Simulation summary

* Cd4In6O12Te (I-43m): HSE calculated band-gap energy 2.12 eV
* tetragonal NbTa₃Pt₄ (I4/mmm, #139): r²SCAN formation energy from the elements -0.69 eV per atom
* monoclinic HgMgS₂ (Cm, #8): DFT-LDA directionally averaged hole effective mass (harmonic mean) 0.329 m0
* monoclinic SnPb₂MgTe₄ (C2/m, #12), P = 3 GPa: r²SCAN volume per atom 30.3 Å3/atom